Simulation summary

When triclinic C11H13N5 (space group P-1) is calculated with r2SCAN+rVV10, the C 2p electron count per atom (filled states) is 2.8, the barycentre of the filled part of the C 2p band referenced to the valence band edge Ev is -4.78 eV, the H 1s electron count per atom (filled states) is 0.7, the barycentre of the filled part of the H 1s band referenced to the valence band edge Ev is -5.64 eV, the N 2p electron count per atom (filled states) is 3.5 and the barycentre of the filled part of the N 2p band referenced to the valence band edge Ev is -4.00 eV.